First-principles data

When Si: silicon with 2 Pt and 2 H added, in charge state −2, structure c08f34 is calculated with PBEsol, the energy relative to the starting structure is 0.81 eV.
We ran PBEsol on HfO2: monoclinic HfO2 with 2 Al and 2 H added, and 2 Hf and 1 O removed, in charge state +2, structure b5475f and found that its energy relative to the starting structure is -0.19 eV.